Simulation summary

When Y2AgCu4Ga3 intermetallic (P-4m2, #115) is calculated with HSE, the mean density of states in a window of roughly ±0.4 eV centred on E_F is 0.437 states/eV per atom.
When V(Ag)^{0} in Pt7Ag intermetallic (Fm-3m, #225) (Pt-rich environment, 32 atoms per supercell) is calculated with r²SCAN, the ΔE_f is 0.29 eV.
We ran HSE on RaPtBr2Cl4 (C2) and found that its mean nearest-neighbor distance d_NN(Cl) is 2.328 angstrom and its mean nearest-neighbor distance d_NN(Br) is 2.461 angstrom.
We ran r²SCAN on In substituting for Zn (site 1 of 3) in Cd5Zn3Se6Te2 (R3m) (1 in 9) and found that its lattice parameter a is 4.306 angstrom, its length of lattice vector c is 84.90 angstrom, its average distance from the dopant site to its 4 nearest neighbors is 2.813 angstrom and its change in average atomic volume is 1.557 %.